| compound | symmetry | theory | result |
|---|---|---|---|
| Ac1 Ag1 Hg1 | P$\bar{6}$m2, #187 | r²SCAN | mean Bader basin volume (Ac) 27.3 Å³; mean Bader basin volume (Ag) 26.2 Å³; mean Bader basin volume (Hg) 30.1 Å³ |
| ordered Cs$_{0.5}$Rb$_{0.5}$RuS$_{2}$ | Cm, #8 | r2SCAN+rVV10 | mean Bader basin volume (Cs) 34.5 Å³; mean Bader basin volume (Rb) 27.6 Å³; mean Bader basin volume (Ru) 17.1 Å³; mean Bader basin volume (S) 28.7 Å³ |
| Rb2MnSiTe4 | I-42m | r2SCAN+rVV10 | mean Bader basin volume (Rb) 26.9 Å³; mean Bader basin volume (Mn) 17.4 Å³; mean Bader basin volume (Si) 16.3 Å³; mean Bader basin volume (Te) 45.8 Å³ |
| V4W2Ga3C3 | C2/c | r²SCAN | mean Bader basin volume (V) 9.3 Å³; mean Bader basin volume (W) 14.6 Å³; mean Bader basin volume (Ga) 16.9 Å³; mean Bader basin volume (C) 10.0 Å³ |
| Cs2 Ga1 Na1 P2 | Ibam, #72 | r2SCAN+rVV10 | mean Bader basin volume (Cs) 37.8 Å³; mean Bader basin volume (Na) 9.5 Å³; mean Bader basin volume (Ga) 15.0 Å³; mean Bader basin volume (P) 35.7 Å³ |
| Tl2AgHgCl6 | C2/m | r2SCAN+rVV10 | mean Bader basin volume (Tl) 31.9 Å³; mean Bader basin volume (Ag) 16.7 Å³; mean Bader basin volume (Hg) 21.1 Å³; mean Bader basin volume (Cl) 28.8 Å³ |
| C2H3ClCuN | Pnma | r2SCAN+rVV10 | mean Bader basin volume (Cu) 13.5 Å³; mean Bader basin volume (C) 10.1 Å³; mean Bader basin volume (N) 19.5 Å³; mean Bader basin volume (H) 5.3 Å³; mean Bader basin volume (Cl) 27.2 Å³ |
| Mg5 Pd4 Rh1 | P4/mmm, #123 | r²SCAN | mean Bader basin volume (Mg) 5.4 Å³; mean Bader basin volume (Rh) 25.6 Å³; mean Bader basin volume (Pd) 25.5 Å³ |
| Cl2 H8 Mn1 N4 | C2/m, #12 | r2SCAN+rVV10 | mean Bader basin volume (Mn) 10.8 Å³; mean Bader basin volume (N) 11.8 Å³; mean Bader basin volume (H) 3.2 Å³; mean Bader basin volume (Cl) 30.3 Å³ |
| Ca1 Sn6 Y1 | P4/mmm, #123 | r²SCAN | mean Bader basin volume (Ca) 14.3 Å³; mean Bader basin volume (Y) 17.3 Å³; mean Bader basin volume (Sn) 29.7 Å³ |
| Al1 Fe4 Hf3 | P4/mmm, #123 | r²SCAN | mean Bader basin volume (Hf) 14.2 Å³; mean Bader basin volume (Fe) 17.3 Å³; mean Bader basin volume (Al) 7.9 Å³ |
| Ti6FeAs2 | P-62m | r²SCAN | mean Bader basin volume (Ti) 11.9 Å³; mean Bader basin volume (Fe) 21.3 Å³; mean Bader basin volume (As) 23.4 Å³ |
| Co1 Fe2 Ni6 Y3 | R$\bar{3}$m, #166 | r²SCAN | mean Bader basin volume (Y) 14.6 Å³; mean Bader basin volume (Fe) 12.8 Å³; mean Bader basin volume (Co) 15.5 Å³; mean Bader basin volume (Ni) 15.0 Å³ |
| Cr2 Na2 O7 | P$\bar{1}$, #2 | r²SCAN | mean Bader basin volume (Na) 8.9 Å³; mean Bader basin volume (Cr) 7.2 Å³; mean Bader basin volume (O) 17.6 Å³ |
| Mo1 Ta2 Ti3 | P$\bar{1}$, #2 | r²SCAN | mean Bader basin volume (Ti) 12.4 Å³; mean Bader basin volume (Ta) 21.3 Å³; mean Bader basin volume (Mo) 22.7 Å³ |
| Mg17 Ru4 Y2 | I$\bar{4}$2m, #121 | r²SCAN | mean Bader basin volume (Y) 19.3 Å³; mean Bader basin volume (Mg) 11.0 Å³; mean Bader basin volume (Ru) 66.2 Å³ |